[DFT (r2SCAN)] W3TaLiTe2S6 in P6_3/mmc: bulk elastic modulus = 51 GPa
[DFT (r2SCAN)] ThBePO4N in P2_1/c: bulk elastic modulus = 164 GPa
[r²SCAN+rVV10] HfGa2S4 in P3m1: bulk elastic modulus = 37 GPa
[DFT (r2SCAN)] OsHf in Pm-3m: bulk elastic modulus = 237 GPa
[r²SCAN+rVV10] beta-AlAgO2: bulk elastic modulus = 125 GPa
[DFT (r2SCAN)] Al3Ca in P2_1/m, spin-unpolarized: bulk elastic modulus = 56 GPa
[DFT (r2SCAN)] MgPt8 in I4/mmm: bulk elastic modulus = 243 GPa
[DFT (r2SCAN)] CuNi2Ho2 in Immm: bulk elastic modulus = 104 GPa
[r²SCAN+rVV10] Cu2GeTeSe2 in Cc: bulk elastic modulus = 67 GPa
[DFT (r2SCAN)] BiKO3 in R-3: bulk elastic modulus = 62 GPa
[DFT (r2SCAN)] Ta14AuS2 in R-3: bulk elastic modulus = 214 GPa
[r²SCAN+rVV10] ZrCs6TeF8 in Fm-3m: bulk elastic modulus = 24 GPa
[DFT (r2SCAN)] Ca2YAgHg2O6 in P21/m: bulk elastic modulus = 85 GPa
[DFT (r2SCAN)] Zr2Ti2C3As in P63/mmc: bulk elastic modulus = 204 GPa
[DFT (r2SCAN)] L12 Pt3Cr: bulk elastic modulus = 237 GPa
[r²SCAN+rVV10] LiIn3As2Te2 in P-4m2: bulk elastic modulus = 40 GPa
[DFT (r2SCAN)] ilmenite SnCdO3 in R-3: bulk elastic modulus = 152 GPa [observed: SnCdO3 (phase not stated): bulk modulus 185 GPa]
[DFT (PBEsol)] MgYF5 in C2/c: bulk elastic modulus = 88 GPa
[r²SCAN+rVV10] BiAs in R3m: bulk elastic modulus = 46 GPa
[DFT (r2SCAN)] Ni4Co5 in I4/mmm: bulk elastic modulus = 224 GPa
[r²SCAN+rVV10] Sn11Mg4Te16 in P4/mmm: bulk elastic modulus = 46 GPa
[DFT (PBEsol)] Ti3WSiB7 in Cmcm: bulk elastic modulus = 272 GPa
[r²SCAN+rVV10] IrCuTe2 in R-3m: bulk elastic modulus = 73 GPa
[DFT (r2SCAN)] TiSi in I41/amd: bulk elastic modulus = 155 GPa